DFT results

r2SCAN with half a core hole gives a hydroxyl's O at interstitial H (charge +1) in amorphous In-Ga-Zn oxide (In:Ga:Zn = 3:1:2) (remark: such values missed their lab check; a learned potential made the glass; some sites include a lasting rearrangement of the glass) a site-averaged oxygen K-edge X-ray absorption centroid shift (16 sites, each referenced to the same atom without the defect) of 1.41 eV, a defect-induced shift of the O K-edge XAS centroid for the same atom (lowest of 16 sites) of 1.08 eV, a defect-induced shift of the O K-edge XAS centroid for the same atom (highest of 16 sites) of 1.73 eV, a spread (1 s.d.) of the shift in the centre of gravity of the O K-edge absorption among 16 sites of 0.20 eV, a defect-induced shift of the O K-edge XANES centroid for the same atom (mean of the 6 sites with 2 In + 1 Zn coordination) of 1.39 eV and a shift of the centroid of the O K-edge absorption (relative to the same atom without the defect, mean over the 3 sites where it's bonded to 3 In) of 1.52 eV.
r2SCAN with half a core hole gives a hydroxyl's O at interstitial H (charge +1) in amorphous oxide with a metal composition of In:Ga:Zn = 2:1:2 (remark: such values missed their lab check; a learned potential made the glass; some sites aren't minima in HSE06; some sites include a lasting rearrangement of the glass) a site-averaged oxygen K-edge X-ray absorption centroid shift (14 sites, each referenced to the same atom without the defect) of 1.43 eV, a defect-induced shift of the O K-edge XAS centroid for the same atom (lowest of 14 sites) of 0.99 eV, a defect-induced shift of the O K-edge XAS centroid for the same atom (highest of 14 sites) of 1.85 eV, a spread (1 s.d.) of the shift in the centre of gravity of the O K-edge absorption among 14 sites of 0.22 eV, a defect-induced shift of the O K-edge XANES centroid for the same atom (mean of the 3 sites with 2 In + 1 Zn coordination) of 1.69 eV and a defect-induced shift of the O K-edge XANES centroid for the same atom (mean of the 3 sites with 1 In + 1 Zn coordination) of 1.27 eV.
r2SCAN with a full core hole predicts that the O atom (of those within 4 Å) whose 1s level changes most at an O vacancy (charge 0) in Ga₂O₃ in the amorphous phase (remark: such values missed their lab check; a learned potential made the glass; some sites include a lasting rearrangement of the glass) has a site-averaged oxygen K-edge X-ray absorption centroid shift (17 sites, each referenced to the same atom without the defect) of -0.10 eV, a defect-induced shift of the O K-edge XAS centroid for the same atom (lowest of 17 sites) of -0.51 eV, a defect-induced shift of the O K-edge XAS centroid for the same atom (highest of 17 sites) of 0.31 eV, a spread (1 s.d.) of the shift in the centre of gravity of the O K-edge absorption among 17 sites of 0.21 eV, a shift of the centroid of the O K-edge absorption (relative to the same atom without the defect, mean over the 12 sites where it's bonded to 3 Ga) of -0.07 eV and a shift of the centroid of the O K-edge absorption (relative to the same atom without the defect, mean over the 3 sites where it's bonded to 4 Ga) of -0.09 eV.
r2SCAN with a full core hole predicts that a hydroxyl's O at interstitial H (charge +1) in amorphous In-Zn-O with In:Zn = 1:1 (remark: such values missed their lab check; a learned potential made the glass; some sites aren't minima in HSE06; most sites include a lasting rearrangement of the glass) has a defect-induced shift of the O K-edge XANES centroid for the same atom (mean of the 3 sites with 1 In + 2 Zn coordination) of 1.03 eV and a shift of the centroid of the O K-edge absorption (relative to the same atom without the defect, mean over the 3 sites where it's bonded to 3 Zn) of 0.90 eV.
r2SCAN with half a core hole predicts that the O atom (of those within 4 Å) whose 1s level changes most at an O vacancy (charge +2) in a-InGaZnO₄ obtained at a quenching rate of 270 K ps⁻¹ (remark: such values missed their lab check; a learned potential made the glass; some sites aren't minima in HSE06; some sites include a lasting rearrangement of the glass) has a site-averaged oxygen K-edge X-ray absorption centroid shift (16 sites, each referenced to the same atom without the defect) of -0.06 eV, a defect-induced shift of the O K-edge XAS centroid for the same atom (lowest of 16 sites) of -0.62 eV, a defect-induced shift of the O K-edge XAS centroid for the same atom (highest of 16 sites) of 0.37 eV, a spread (1 s.d.) of the shift in the centre of gravity of the O K-edge absorption among 16 sites of 0.25 eV, a defect-induced shift of the O K-edge XANES centroid for the same atom (mean of the 3 sites with 1 In + 2 Ga coordination) of -0.15 eV and a shift of the centroid of the O K-edge absorption (relative to the same atom without the defect, mean over the 4 sites where it's bonded to 1 In, 1 Ga and 2 Zn) of -0.13 eV.
r2SCAN with half a core hole predicts that a hydroxyl's O at interstitial H (charge +1) in amorphous oxide with a metal composition of In:Ga:Zn = 5:1:3 (remark: such values missed their lab check; a learned potential made the glass; some sites aren't minima in HSE06; some sites include a lasting rearrangement of the glass) has a site-averaged oxygen K-edge X-ray absorption centroid shift (16 sites, each referenced to the same atom without the defect) of 1.43 eV, a defect-induced shift of the O K-edge XAS centroid for the same atom (lowest of 16 sites) of 0.78 eV, a defect-induced shift of the O K-edge XAS centroid for the same atom (highest of 16 sites) of 1.79 eV, a spread (1 s.d.) of the shift in the centre of gravity of the O K-edge absorption among 16 sites of 0.24 eV, a defect-induced shift of the O K-edge XANES centroid for the same atom (mean of the 6 sites with 2 In + 1 Zn coordination) of 1.26 eV and a shift of the centroid of the O K-edge absorption (relative to the same atom without the defect, mean over the 5 sites where it's bonded to 3 In) of 1.54 eV.
r2SCAN with half a core hole gives the O atom (of those within 4 Å) whose 1s level changes most at an O vacancy (charge +2) in In₂O₃ in the amorphous phase (remark: such values missed their lab check; a learned potential made the glass; some sites aren't minima in HSE06; some sites include a lasting rearrangement of the glass) a site-averaged oxygen K-edge X-ray absorption centroid shift (16 sites, each referenced to the same atom without the defect) of -0.17 eV, a defect-induced shift of the O K-edge XAS centroid for the same atom (lowest of 16 sites) of -0.71 eV, a defect-induced shift of the O K-edge XAS centroid for the same atom (highest of 16 sites) of 0.26 eV, a spread (1 s.d.) of the shift in the centre of gravity of the O K-edge absorption among 16 sites of 0.29 eV, a shift of the centroid of the O K-edge absorption (relative to the same atom without the defect, mean over the 9 sites where it's bonded to 3 In) of -0.14 eV and a shift of the centroid of the O K-edge absorption (relative to the same atom without the defect, mean over the 7 sites where it's bonded to 4 In) of -0.22 eV.